DFT results

Fr2AsCl5 (space group I4mm)
functional: r2SCAN meta-GGA
remark: doubtful: two programs disagree under PBEsol
birefringence (extraordinary less ordinary index): -0.121

SrBaLiO6I (space group R3, No. 146)
functional: r2SCAN meta-GGA
birefringence (extraordinary less ordinary index): 0.000

ScCuS2 (space group R-3m)
functional: r2SCAN meta-GGA
remark: doubtful: two programs disagree under PBEsol
birefringence (extraordinary less ordinary index): 0.139

GaYO3 (space group R3c, No. 161)
functional: DFT (PBEsol)
birefringence (extraordinary less ordinary index): -0.061

Al5P2AsN2 (space group I-4m2)
functional: DFT (PBEsol)
remark: doubtful: two programs disagree under PBEsol
birefringence (extraordinary less ordinary index): 0.070

TlPF6 (space group R-3, No. 148)
functional: DFT (PBEsol)
remark: doubtful: two programs disagree under PBEsol
birefringence (extraordinary less ordinary index): 0.038